Calculated properties

crystal	space group	system	method	volume [Å³ per atom]
NaSnP	P63mc	+3% (10-10) biaxial strain	RPBE	28.9
BiSb3SeTe5	Cm	-	MACE-MPA-0+D3(BJ) (machine-learned potential)	30.8
BaFe2TiO6	R3	[0001] axis strained uniaxially by +1%	rigid-ion Morse (force field)	11.9
Ge3C	P-4m2	+2% uniaxial strain along [100]	GFN1-xTB (tight binding)	18.4